## zinc-blende GaAs [F-43m], Be on Ga's site next to Se on As's site
HSE06 results
net spin moment (charge 0): 0 μB

## wurtzite indium monoantimonide, interstitial indium
DD-RSH-CAM results
remark: further charges may be stable
transition level above valence band (+1/0): 0.45 eV
transition level below conduction band (+1/0): 0.00 eV

## C15 LuFe2(110) slab, terminated by half a plane of Fe over LuFe
r²SCAN results
tensile surface stress averaged over directions: 0.7 N/m

## Cr5Ge3(110) slab [I4/mcm], terminated by half a plane of Ge over Cr2Ge
r²SCAN results
work function: 4.7 eV

## Mo2RuB2 [Pnnm], dilute limit of Cu doping
r²SCAN results
remark: it replaces Ru
heat of solution at saturation: 0.66 eV
change of volume: -1.5 Å³ per solute atom

## Zr2Ti2N3(100) slab [C2/m], terminated by half a plane of N over Zr
r²SCAN results
surface energy: 2.8 J/m²

## orthorhombic beryllium silicon nitride(100) slab [Pna2_1], terminated by BeSiN2 over BeSiN2
r²SCAN results
outer atoms move out from slab middle (N): -0.04 Å
outer atoms move out from slab middle (Be): -0.24 Å
outer atoms move out from slab middle (Si): -0.27 Å

## bismuth tellurium iodide (BiTeI) [P2_1/m], bismuth on the tellurium site, in equilibrium with the phases into which the crystal would decompose
r2SCAN+rVV10 with HSE06 band edges results
remark: further charges may be stable
formation energy with Fermi level in mid gap: 0.70 eV

## rutile titanium(IV) oxide [P4_2/mnm], substitutional fluorine impurity at the oxygen site
r2SCAN with HSE06 band edges results
remark: further charges may be stable
unpaired electrons (charge +1): 0.00
unpaired electrons (charge 0): 1

## La2Pd2O5 [P4_2/m], vacant palladium site
r2SCAN with HSE06 band edges results
remark: further charges may be stable
unpaired electrons (charge -1): 1
unpaired electrons (charge -2): 0.00

## ZnBeSe2(110) slab [Pna2_1], terminated by Se over Be, from the bulk band edges
HSE06 results
electron affinity: 2.7 eV

## Be2Ge2As3P [C2], (11-1) surface, ending in P over BeGe, from the bulk band edges
r²SCAN results
ionization potential: 5.3 eV